DFT results

We ran RPBE ΔSCF on r2SCAN+rVV10 geometries on a C atom (in C2H6Ga; bonded to 3 H and Ga; one of 2 alike) of the adsorbed product of the step GaMe3 → GaMe2* + Me* on uncovered (0001) face of cobalt (1.19 nm⁻² coverage) (remark: its lab check passed, but had no case like this; the product may have lower forms) and found that its EB(C 1s) (EF = 0, calibrated to one experimental line) is 283.22 eV.